Calculated properties

With PBEsol, we obtain for Mo₈NbW₂ (space group C2/m) (remark: without LO-TO splitting) a highest phonon wavenumber at q = 0 (without LO–TO splitting) of 259 1/cm.